formula; symmetry; system; functional; binding energy of a single interstitial O atom [eV]; effective volume of one added oxygen atom [Å³]; net spin moment change of the simulation cell after inserting one oxygen atom [μB]
Nb14S5; Pnma, no. 62; O(i) center; DFT-PBEsol; 3.28; 4.9; 0.00